First-principles data

According to PBE, the MnFeGe₄ (100) surface (#97) (film 8.9 angstroms in thickness) has a specific surface energy of 1.37 J/m^2.